Computed values

compound; method; remark; log₁₀ of the upper-bound high-pressure-limit rate coefficient in s⁻¹ at 200 °C; log₁₀ of the upper-bound high-pressure-limit rate coefficient in s⁻¹ at 300 °C; log₁₀ of the upper-bound high-pressure-limit rate coefficient in s⁻¹ at 400 °C
gas-phase reaction GaEt2 → GaEt + Et; a collision-limit estimate on ωB97M(2)//PBE0-D3(BJ); not checked against measurements; 5.3; 7.8; 9.5
gas-phase reaction MgCpMe → MgCp + Me; a collision-limit estimate on ωB97M-V//PBE0-D3(BJ); not checked against measurements; -13.6; -8.1; -4.3
gas-phase reaction AsH2(vinyl) → AsH2 + vinyl; a collision-limit estimate on ωB97M(2)//PBE0-D3(BJ); not checked against measurements; -15.2; -9.3; -5.2
gas-phase reaction TiH(NMe2)3 → Ti(NMe2)3 + H; a collision-limit estimate on ωB97M-V//PBE0-D3(BJ); not checked against measurements; -14.0; -8.7; -4.9